First-principles data

Formula	Case	Method	Remark	E_seg at the most stable segregation site, relative to an interstitial site in bulk Ru (negative if bound) [eV]
O at the (11-24)[1-100] symmetric tilt grain boundary in hcp Ru	one solute atom per 0.65 nm²	r2SCAN meta-GGA	this method missed its lab check	-1.96